We ran PBEsol ΔSCF on r²SCAN+rVV10 geometries on a C atom (bonded to 3 F and C; one of 2 alike) of intact adsorbed hexafluoroacetylacetone (enol) on hydroxylated hexagonal La₂O₃(0001) (10.0 OH/nm²) (adsorption density 0.83 nm⁻²) (remark: its lab check passed, but had no case like this; one of several forms of this termination; the surface is metastable, as it has a lower form; a bond of the surface opens; a little less sure, as it converged slowly) and found that its C 1s binding energy (referenced to the vacuum level of the adsorbate-free surface, calibrated to one measured line) is 295.52 eV.
We ran PBEsol on r²SCAN geometries on the recoil ejection of GeO from the surface of clean Ge(100)-p(2×2) buckled-dimer surface after addition of 0.8 O atoms per nm² (kick along the outward normal to the group GeO as a whole with ligands that it shared with its neighbours, which has 2 Ge-Ge and 1 O-Ge bonds to the surface and whose Ge lies 0.07 Å below the highest atom, 1.28 nm² cell at 0 K) (remark: the same calculation in r2SCAN missed its lab check on differences between elements' cohesive energies) and found that its E_removal (neutral GeO to infinite separation, unrelaxed) is 4.20 eV.
We ran PBEsol on Zn2 cluster on Cu(100) (before reaction with the surface) (remark: the same calculation in r2SCAN+rVV10 missed its lab check) and found that its energy change on going from the flat-lying to the heaped or upright form is 1.28 eV.
When a single Re adatom on Hf(0001) is calculated with transition-state theory on r²SCAN+rVV10 with PBEsol's prefactor (remark: this method missed its lab check on barriers; the program warned about an electronic state; the slab's magnetism may be an artefact), the per-path rate constant for hopping in the lowest-barrier direction at 25 °C is 5.7e+09 s⁻¹, the per-path rate constant for hopping in the lowest-barrier direction at 100 °C is 2e+10 s⁻¹ and the per-path rate constant for hopping in the lowest-barrier direction at 250 °C is 7.9e+10 s⁻¹.
We ran r²SCAN+rVV10 on a shorted capacitor of wurtzite Ga0.67Sc0.33N (0001) between C-ended TiC(111) electrodes (8 cation planes thick, ordered alloy with zigzag chains of the rarer cation, rock-salt TiC strained to fit the film, single domain) (remark: not checked against measurements) and found that its mean out-of-plane polar cation–anion off-centring in the bulk material is 0.58 Å.
We ran HSE06 ΔSCF on r²SCAN+rVV10 geometries on a Br atom (in Br3Zr; bonded to Zr) of the adsorbed product of the step O-H* + ZrBr4 → O-ZrBr3* + HBr on hydroxylated monoclinic ZrO₂(-111) surface (4.5 bridging OH/nm²) (adsorption density 0.75 nm⁻²) (remark: not checked against measurements; the product may have lower forms) and found that its chemical shift ΔE_b of the bromine 3d5/2 binding energy relative to bromine bonded to zirconium in ZrBr₄ vapour is -2.69 eV.
When the reaction O-GaEt2* + H2O2 → O-GaEt(OOH)* + C2H6 (co-reactant's ligand exchange; following O-H* + GaEt3 → O-GaEt2* + C2H6; the grafted Ga is bonded to one O and one OH of the surface) on α-cristobalite SiO₂(101) slab with 4.9 single Si–OH groups per square nanometer of surface (in-plane supercell area of 1.63 nm²) is calculated with HSE06-D3(BJ)//r²SCAN+rVV10, the vacuum-aligned lowest empty level of the slab after reaction and purge of any gaseous product is -1.54 eV.
When the Al–B complex (Al_Si–B_Si) in diamond cubic Si (N↑ − N↓ equivalent to 1 μB at q = -1 and 0 μB at q = -2) is calculated with HISS (remark: the pair isn't bound at some charges; such values missed their lab check), the photoluminescence linewidth at 0 K for recombination of a conduction-band electron with the defect in charge state -1 is 0.24 eV and the full width at half maximum of the emission band at 0 K for hole capture at charge -2 is 0.18 eV.
When the Fe–N complex (Fe_Ga–Nᵢ) in α-GaN (charge 0, Cs symmetry, local vibrational mode: the 3rd highest of 4, in a phonon gap) is calculated with r2SCAN (remark: its lab check passed, but had no case like this), the harmonic ¹⁴N → ¹⁵N isotope shift for the defect N atom is -4.3 1/cm and the harmonic mode shift Δν on ¹⁵N labelling of one ¹⁴N site 1.32 Å away from the defect N is -7.0 1/cm.
When scandium and phosphorus co-doped Hf₀.₅Zr₀.₅O₂, monoclinic P21/c polymorph, 9.38% and 9.38% of cation sites respectively (unstressed, disorder represented by a single Hf₁₃Zr₁₃Sc₃P₃O₆₄ quasirandom cell) is calculated with r²SCAN+rVV10, the mean static k value at fixed strain is 17.9, the lowest principal low-frequency permittivity at constant strain, electronic plus ionic is 15.0, the middle eigenvalue of the static dielectric tensor at fixed strain is 16.7 and the largest principal static dielectric constant at fixed strain is 22.1.
We ran r²SCAN+rVV10 on rev-vdW-DF2 geometries on an ordered monolayer of the thiol C11H24S (R-SH → RS* + ½ H2, R = undecyl) on adsorbate-free Ir(111) surface (areal density 4.49 nm⁻², 2-molecule supercell) (remark: not checked against measurements) and found that its WF of the uncoated surface is 5.64 eV.
When a surface Hf atom (bonded to 5 O, and to Cl of the adsorbate; 0.8 Å below the adsorbate-free surface's top heavy atom; one of 2 alike) beside intact adsorbed TiCl4 on clean m-HfO₂(001) (adsorption density 0.95 nm⁻²) is calculated with PBEsol ΔSCF on r²SCAN+rVV10 geometries (remark: its lab check passed, but had no case like this; the surface is metastable, as it has a lower form; its calibration, in a metal, may not carry over; at best metastable, as a reacted form is lower; less sure for a transition metal in a compound), the Hf 4f7/2 binding energy (referenced to the vacuum level of the adsorbate-free surface, calibrated to one measured line) is 21.72 eV.